DFT results

formula  system  theory  remark  solution energy, taking up bixbyite Y2O3 and H2O and giving off monoclinic ZrO2 [eV per Y]  change in E_vac(dopant side) − E_vac(far side) due to doping [eV]
slab model of the monoclinic ZrO2 (001) surface (P21/c, free-standing, 6 cation layers)  p(2×1), clean surfaces, 1 Y on Zr sites plus 1 H interstitial per 54 Å², dopants in the top cation layer  LDA on r2SCAN+rVV10 geometries  not checked against measurements  -1.618  -1.21